First-principles data

With rev-vdW-DF2//r2SCAN+rVV10, we obtain for the reaction Mo(PhEt)2 → MoC8H10* + C8H10* (Mo(PhEt)2 = bis(ethylbenzene)molybdenum) on bare Cu(111) (1.48 nm² cell) (remark: r2SCAN+rVV10 missed its lab check on barriers; crowded by its periodic images; the adsorbed molecule is an ion; the path was followed in a higher electronic state; the saddle may be that of another motion) an E$_{a}$ from the adsorbed state of 1.57 eV.

With r2SCAN+rVV10, we obtain for tricarbonyl(trimethylenemethane)ruthenium adsorbed on a full inhibitor layer of (tert-butyl)(dimethylamino)dimethylsilane (bound by SiMe2(tBu)(NMe2) → SiC8H20N* + ½ H2; 1.9 per nm²) on clean ruthenium (0001) surface (1.57 nm² cell) (remark: not checked against measurements; it binds more strongly between the inhibitors) an adsorption energy of the intact molecule, negative when bound of -0.63 eV.

Calculations on MoOCl4 adsorbed on α-cristobalite SiO2(101) with 4.9 NH2 per nm² (1.63 nm² cell, gas at 10 Pa) with transition-state theory on rev-vdW-DF2//r2SCAN+rVV10 (remark: not checked against measurements; the slab has a lower form; the surface is metastable, as it has a lower form) yield a log10 of the equilibrium fractional coverage of the molecular (non-dissociated) precursor state at 250 °C, ignoring its reactions of -4.2.

Calculations on the reaction O-H* + Hf(NMe2)4 → O-Hf(NMe2)3* + HNMe2 (Hf(NMe2)4 = tetrakis(dimethylamido)hafnium) at a full inhibitor layer of FC6H4NH2 (bound by FC6H4NH2 + OH* → C6H5NF* + H2O; 3.3 per nm²) on amorphous HfO$_{2}$ surface with an OH density of 6.7 nm⁻² (1.19 nm² cell, gas at 10 Pa) with transition-state theory on ωB97M-V//r2SCAN+rVV10 (remark: not checked against measurements; a surface atom is drawn up, over an unknown barrier; from a constrained structure, not a true saddle; one patch of a glass that a learned potential made; the inhibitors move aside, over an unknown barrier; with estimated vibrations) yield a log10 of the net rate per site in s⁻¹ at 150 °C, ignoring competing reactions of -6.0, a log10 of the net rate per site in s⁻¹ at 250 °C, ignoring competing reactions of -5.9 and a log10 of the net rate per site in s⁻¹ at 350 °C, ignoring competing reactions of -5.8.

Calculations on the reaction Ru(EtCp)2 → C14H17Ru* + H* (by C-H scission, on the surface's metal atoms; Ru(EtCp)2 = bis(ethylcyclopentadienyl)ruthenium) at a full inhibitor layer of 1-octanethiol (bound by OctSH → C8H17S* + ½ H2; 5.6 per nm²) on bare TiN(100) (1.78 nm² cell) with optB88-vdW//r2SCAN+rVV10 (remark: not checked against measurements; from a constrained structure, not a true saddle) yield a ΔE$_{TS}$ (vs. separated reactants) of 6.54 eV and a TS energy on the inhibited surface relative to that on the uninhibited surface, each at its best site of 6.33 eV.

Calculations on the reaction [C3H5O]* + MoCl5 → Cl* + [C3H5O]MoCl4 at a full inhibitor layer of acetone (bound by acetone → C3H5O* + ½ H2; 4.7 per nm²) on clean tungsten (110) surface (1.48 nm² cell) with rev-vdW-DF2//r2SCAN+rVV10 (remark: not checked against measurements) yield a reaction energy from the separated reactants to the adsorbed products of -1.50 eV and a reaction energy to the fully separated products, referenced to the separated reactants of -0.08 eV.

With transition-state theory on optB88-vdW//r2SCAN+rVV10, we obtain for H2 adsorbed on amorphous Si3N4 with 4.3 NH2 and 4.3 NH per nm², carrying the product of N-H* + MoO2(acac)2 → N-MoO2(acac)* + Hacac (2.33 nm² cell) (remark: not checked against measurements; one patch of a glass that a learned potential made; the precursor's own reaction is doubtful; the reference surface relaxed to a lower form; the slab has a lower form) a 150 °C rate constant for desorption as the intact molecule, as log10(k/s⁻¹) of 12.5, a 250 °C rate constant for desorption as the intact molecule, as log10(k/s⁻¹) of 12.5, a 350 °C rate constant for desorption as the intact molecule, as log10(k/s⁻¹) of 12.5 and a 450 °C rate constant for desorption as the intact molecule, as log10(k/s⁻¹) of 12.4.